Calculated properties

Q: What does rev-vdW-DF2 on r2SCAN+rVV10 geometries give for the reaction Si-O + H2 → Si-H + H-O of one molecule with one Si-O bond in amorphous SiO2 (at one 1.65 Å bond picked for a low transition state, with the attacked Si bonded to 4 O, and the leaving O to 2 Si at an angle of 157° to the bond) (remark: the same calculation in r2SCAN+rVV10 missed its lab check on reaction energies; a learned potential made the glass)?
A: The reaction energy (from the free gas and the empty glass, negative if favourable) is 0.31 eV.

Task: estimate the harmonic transition-state theory on r2SCAN+rVV10//rev-vdW-DF2 result for the reaction CH₂C(O)CHC(CH)O* + O* → CH₂C(O)CHC(C)O* + OH* on the Ru(0001) surface (remark: the same calculation in rev-vdW-DF2 missed its lab check on barriers).
Answer: log10 of the forward rate constant in s⁻¹ (200 °C, per site at unit coverages) -2.5, log10 of the forward rate constant in s⁻¹ (300 °C, per site at unit coverages) 0.3, log10 of the forward rate constant in s⁻¹ (400 °C, per site at unit coverages) 2.3 and log10 of the backward rate constant in s⁻¹ (300 °C, per site at unit coverages) 4.4

Task: estimate the LAK on r2SCAN geometries result for an O atom (bonded to 3 In and 1 Ga; 3.95 Å from the defect) at interstitial H (charge +1; as a hydroxyl; nearest metals In at 2.5 Å, In at 2.7 Å, In at 2.7 Å, Ga at 2.8 Å and Ga at 2.9 Å) in amorphous indium gallium oxide with an atomic In:Ga ratio of 3:1 (remark: such values missed their lab check; a learned potential made the glass; includes a lasting rearrangement of the glass).
Answer: quadrupole coupling C_Q of ¹⁷O -2.87 MHz

Task: estimate the harmonic transition-state theory on rev-vdW-DF2 result for the reaction Al(N(CH3)2)* + H* → Al* + HN(CH3)2* on Al-terminated Al3Ti(110) (remark: this method missed its lab check on barriers; the saddle is only one stage's, and another may be higher; DFT didn't follow the whole path).
Answer: log10 of the backward rate constant in s⁻¹ (300 °C, per site at unit coverages) 3.9

Q: What does HSE06 on r2SCAN geometries give for a Ga atom (bonded to 4 O; 2.72 Å from the defect) at an O vacancy holding one H (charge +1; as H on metal; the missing O was bonded to 2 In and 1 Ga; nearest metals In at 2.0 Å, In at 2.1 Å, Ga at 2.8 Å, In at 3.1 Å and Ga at 3.2 Å) in amorphous In-Ga oxide (In:Ga = 2:1) (remark: such values missed their lab check; a learned potential made the glass; includes a lasting rearrangement of the glass)?
A: The quadrupole coupling C_Q of ⁷¹Ga is -21.0 MHz.

Q: What does transition-state theory on r2SCAN+rVV10 give for the etch step (*N)3SiF + HF(g) + NH3(g) → (*N)2SiF2 + *NH + NH3(g) (HF breaking the Si-N back bond, with NH3 as the proton's relay) on Si₃N₄ (amorphous, surface NH₂: 4.3 nm⁻², surface NH: 4.3 nm⁻²) (at the Si that starts bonded to F at 1.61, N at 1.74, N at 1.74 and N at 1.75 Å, whose 1.74 Å bond breaks, 1.16 nm² cell) (remark: this method missed its lab check on barriers; a higher saddle may lie on the way; its edge-sharing tetrahedra may be unusually reactive; one patch of a glass that a learned potential made; one site of one small amorphous model; the surface is metastable, as it has a lower form)?
A: The log10 of the rate constant of crossing the barrier in s⁻¹ (from the adsorbed state, 25 °C) is -23.9, the log10 of the rate constant of crossing the barrier in s⁻¹ (from the adsorbed state, 250 °C) is -8.5 and the log10 of the rate constant of crossing the barrier in s⁻¹ (from the adsorbed state, 600 °C) is -0.3.

Task: estimate the LC-ωPBE-D3(BJ)/SMD//B3LYP-D4 result for the H₃PO₄-assisted aqueous reaction of H2O with the ring cluster Si(NH₂)₂NH(SiH₂NH) (a model of silicon nitride) that breaks the Si–N bond of Si(NH₂)₂-NH (3 further explicit waters, etchant at 1 mol/L, associative path) (remark: this method missed its lab check; the change with temperature is unreliable; probably overstates the barrier, as another protonated group would leave first; another path, with a much lower barrier, may be taken instead; ωB97M-V's Si-N barriers are far below those from measured etch rates).
Answer: log10 of the Eyring rate per bond in s⁻¹ (80 °C, 1 mol/L of etchant) 0.1 and log10 of the Eyring rate per bond in s⁻¹ (160 °C, 1 mol/L of etchant) 2.5

Task: estimate the r2SCAN result for a Zn atom (bonded to 5 O; 3.42 Å from the defect) at interstitial H (charge -1; as H on metal; nearest metals Zn at 1.7 Å, Zn at 1.7 Å, Ga at 2.8 Å, Zn at 3.4 Å and Ga at 3.5 Å) in a-InGaZnO₄ (remark: not checked against measurements; a learned potential made the glass; usually not the lowest form at this charge; includes a lasting rearrangement of the glass; without the cell's charged background, about 0.2 eV higher per unit of positive charge; with the core hole its sign may differ).
Answer: initial-state Zn 1s binding-energy shift (relative to its element's mean in the defect-free film) 0.03 eV and initial-state Zn 1s binding-energy shift (relative to the same atom without the defect) 0.06 eV

Q: What does PBEsol give for S substituting for Ru at the Σ5 (310)[001] symmetric tilt grain boundary in RuAl with the CsCl structure (one solute atom per 0.84 nm²) (remark: not checked against measurements)?
A: The segregation energy from a substitutional site in bulk RuAl (negative if bound) (most stable site) is -2.45 eV.

Q: What does r2SCAN+rVV10 give for the reaction P=O + H2O → P(OH)-OH of one molecule with one P=O bond in P-doped silica glass (PSG, atomic P/Si = 1/8, Si₃₂P₄O₇₄ supercell) (at one 1.46 Å bond picked as typical, with the attacked P bonded to 4 O, and the double bond's O to 1 P, before the molecule comes) (remark: the glass is a bond-switching model)?
A: The Bader charge of the attacked P is 3.77 e and the Bader charge of the double bond's O is -1.48 e.

Q: What does HSE06 give for nitrogen incorporated in place of oxygen in an amorphous oxide of In, Ga and Zn in the atomic ratio 1:1:4 (at an O site originally bonded to Ga at 1.84 Å, Zn at 1.99 Å, In at 2.18 Å, Zn at 2.25 Å) (remark: a learned potential made the glass; not checked against measurements, and a related check on crystals missed; a single hole may be bound too weakly; one site in one model)?
A: The transition level below conduction band (+1/0) is 1.27 eV, the transition level below conduction band (0/-1) is 1.01 eV, the transition level above valence band (+1/0) is 1.06 eV and the transition level above valence band (0/-1) is 1.32 eV.

Q: What does LAK on r2SCAN geometries give for a Zn atom (bonded to 5 O; 3.53 Å from the defect) at interstitial H (charge -1; as a hydroxyl; nearest metals In at 2.5 Å, In at 2.6 Å, Zn at 2.6 Å, Zn at 2.7 Å and In at 2.9 Å) in In-Ga-Zn oxide (amorphous, 5:1:6 metal atomic ratio) (remark: such values missed their lab check; a learned potential made the glass; it may ionize in a larger cell; metals trap two of the electrons, and in HSE06 such forms are almost never as stable as charge +1; includes a lasting rearrangement of the glass)?
A: The quadrupole coupling C_Q of ⁶⁷Zn is 15.7 MHz.

Task: estimate the HSE06 result for a Cu atom occupying a Si lattice site (Cu_{Si}) in 3C-SiC (remark: this method missed its lab check).
Answer: highest stable charge 1 e

Task: estimate the r2SCAN result for zinc blende AlN doped with 25% Y on the cation sites (stress-free, one quasi-random Al36Y12N48 cell) (remark: not checked against measurements).
Answer: lattice constant a 4.588 Å

Task: estimate the DLPNO-CCSD(T)/CBS//B3LYP-D4 plus ωB97M-V/SMD solvation result for the aqueous cleavage of the Si-Si bond of Si(SiH3)F2-SiH3 (a cluster model of silicon) by HF with HCl (3 further explicit waters, etchant at 1 mol/L, its parts already together, an alternative to the lowest path found, direct path with no adduct) (remark: this method missed its lab check).
Answer: Gibbs energy barrier at 25 °C (largest rise from the reactants or any minimum reached first) 112.9 kJ/mol

Task: estimate the r2SCAN result for an In atom (bonded to 6 O; 3.95 Å from the defect) at interstitial H (charge +1; as a hydroxyl; nearest metals Ga at 2.3 Å, Zn at 2.4 Å, Ga at 2.5 Å, Zn at 2.7 Å and Ga at 2.9 Å) in In-Ga-Zn oxide (amorphous, 1:2:1 metal atomic ratio) (remark: not checked against measurements; a learned potential made the glass; without the cell's charged background, about 0.2 eV higher per unit of positive charge; with the core hole its sign may differ).
Answer: initial-state In 1s binding-energy shift (relative to its element's mean in the defect-free film) -0.18 eV and initial-state In 1s binding-energy shift (relative to the same atom without the defect) -0.07 eV

Task: estimate the RPBE result for the Σ19 (532)[1̄11] STGB in fcc Al (remark: the same calculation in r2SCAN missed its lab check).
Answer: grain boundary energy 0.493 J/m²

Task: estimate the PBEsol result for rock-salt MgO ((001) film clamped to the lattice of NbN, space group I4/mmm, pseudocubic axes a ≤ b) (remark: the same calculation in PBEsol on the r2SCAN+rVV10 structure missed its lab check).
Answer: optical permittivity along a 3.30, optical permittivity along b 3.30 and optical permittivity along c 3.15

Q: What does HSE06 give for Ga on N's site in wurtzite GaN (space group P63mc) (charge +1, spin 3/2, about C3v symmetry, nucleus: Ga with 4 N at 1.92 to 1.95 Å, 4.99 Å from the atom with the most spin, mean of 6 alike)?
A: The quadrupole coupling eQVzz/h of ⁶⁹Ga is -7.83 MHz, the field-gradient asymmetry η is 0.35, the net spin on the atom (in its Voronoi cell) is 0.008 electrons, the net s spin on the atom (in its PAW sphere) is 0.002 electrons, the net p spin on the atom (in its PAW sphere) is 0.004 electrons and the net d spin on the atom (in its PAW sphere) is 0.002 electrons.

Task: estimate the r2SCAN ΔSCF on r2SCAN+rVV10 geometries result for an O atom (bonded to C, and to Cu of the surface) of intact adsorbed CF3COOH on adsorbate-free Cu(111) (coverage 1.14 per nm²) (remark: its lab check passed, but had no case like this).
Answer: core-level O 1s binding energy (from the Fermi level, calibrated to one measured line) 532.31 eV

Q: What does ωB97M(2)//PBE0-D3(BJ) give for the gas-phase reaction SiH2Cl2 + HF → SiH2FCl + HCl?
A: The reaction enthalpy at 298 K is -45.0 kJ/mol.

Q: What does r2SCAN-D4//ωB97X-D3(BJ) give for electron-impact ion-pair formation from gas-phase AcOH yielding HOCO⁺ and CH₃⁻ (parent molecule: acetic acid) (remark: not checked against measurements)?
A: The thermochemical threshold energy at 0 K is 12.02 eV.

Task: estimate the harmonic transition-state theory on RPBE//rev-vdW-DF2 result for the reaction CHCHCHCHCHO* → CHCCHCHCHO* + H* on Mo(110).
Answer: log10 of the forward rate constant in s⁻¹ (200 °C) 10.9, log10 of the forward rate constant in s⁻¹ (300 °C) 11.4, log10 of the forward rate constant in s⁻¹ (400 °C) 11.7 and log10 of the backward rate constant in s⁻¹ (300 °C, per site at unit coverages) 4.2

Task: estimate the LAK + Landauer transport result for the C54 TiSi2(001) / 7 atomic planes of N-terminated rock-salt TiN(111) / bcc Mo(110) junction (listed from the bottom up, matched at 7:18:20 surface cells, strained by up to 3.1%, each crystal's close-packed rows turned from the last one's by 15° then 0°, with a the shortest axis and c the longest) (remark: the same calculation in r2SCAN missed its lab check on sharp joins of pure metals; an idealized interface; may not be converged; a lower structure may exist).
Answer: specific resistance 3.95 fΩ m², mean electron reflection probability (incident from the lower TiSi2) 64.2 %, mean electron reflection probability (incident from the upper Mo) 83.3 % and Landauer conductance per area 0.1868 ×10¹⁵ S/m²